Calculated properties

initially bare α-Al2O3(0001), after replacing 2.9 O per nm² by 2 Cl each, 1.37 nm² cell by r²SCAN+rVV10 (remark: a rebuilt layer, which a real surface needn't reach) => surface-modification-induced change in vacuum level relative to the electrostatic potential at the slab center 2.08 eV
fluorinated bixbyite Y2O3(111), with 3.1 bridging F per nm², after adsorbing 4.1 HF per nm², 1.94 nm² cell by HSE06//r²SCAN+rVV10 (remark: a rebuilt layer, which a real surface needn't reach) => surface-modification-induced change in vacuum level relative to the electrostatic potential at the slab center -1.00 eV
bare buckled-dimer Ge(100), p(2×2) cell, following iodine adsorption to 9.4 × 10¹⁴ cm⁻², periodic surface cell, 1.28 nm² in area by RPBE//r²SCAN+rVV10 (remark: a rebuilt layer, which a real surface needn't reach; r2SCAN+rVV10 missed its lab check on level shifts) => surface-modification-induced change in vacuum level relative to the electrostatic potential at the slab center 1.02 eV
SrO-terminated tetragonal SrTiO3(001), hydroxylated and reconstructed, with bridging OH (two Sr each) and lattice OH, plus 6.6 adsorbed HF per nm², periodic surface cell, 1.21 nm² in area by rev-vdW-DF2//r²SCAN+rVV10 (remark: a rebuilt layer, which a real surface needn't reach) => surface-modification-induced change in vacuum level relative to the electrostatic potential at the slab center 1.31 eV
0.9 S/nm² adsorbed on the initially bare 4H-SiC (11-20) surface, periodic surface cell, 1.07 nm² in area by rev-vdW-DF2//r²SCAN+rVV10 (remark: r2SCAN+rVV10 missed its lab check on level shifts) => surface-modification-induced change in vacuum level relative to the electrostatic potential at the slab center 0.03 eV
initially bare m-WO3(001) after substitution of 5.5 O/nm² by 2 Br per O removed, periodic surface cell, 1.08 nm² in area by r²SCAN+rVV10 (remark: a rebuilt layer, which a real surface needn't reach) => surface-modification-induced change in vacuum level relative to the electrostatic potential at the slab center 0.09 eV
initially bare InP(110), after adsorbing 2.7 F per nm², 1.47 nm² cell by rev-vdW-DF2//r²SCAN+rVV10 (remark: a rebuilt layer, which a real surface needn't reach; r2SCAN+rVV10 missed its lab check on level shifts) => surface-modification-induced change in vacuum level relative to the electrostatic potential at the slab center 1.04 eV
reconstructed clean β-Si3N4(0001) surface after adsorption of 5.3 H/nm², periodic surface cell, 1.50 nm² in area by r²SCAN+rVV10 (remark: a rebuilt layer, which a real surface needn't reach) => surface-modification-induced change in vacuum level relative to the electrostatic potential at the slab center -1.00 eV
rearranged OH-terminated amorphous Ta2O5 after adsorption of 3.1 HCl/nm², periodic surface cell, 1.27 nm² in area by HSE06//r²SCAN+rVV10 (remark: one patch of a glass that a learned potential made; the starting surface has a lower form) => surface-modification-induced change in vacuum level relative to the electrostatic potential at the slab center 1.13 eV
bare hexagonal La2O3(0001) after exchange of 7.5 O/nm², each for 2 Cl, periodic surface cell, 1.20 nm² in area by r²SCAN+rVV10 (remark: a rebuilt layer, which a real surface needn't reach) => surface-modification-induced change in vacuum level relative to the electrostatic potential at the slab center 1.65 eV
originally adsorbate-free Si(111) in the (2×2) adatom/rest-atom reconstruction, with 7.8 Br nm⁻² added by adsorption, periodic surface cell, 1.53 nm² in area by rev-vdW-DF2//r²SCAN+rVV10 (remark: a rebuilt layer, which a real surface needn't reach; r2SCAN+rVV10 missed its lab check on level shifts) => surface-modification-induced change in vacuum level relative to the electrostatic potential at the slab center 0.58 eV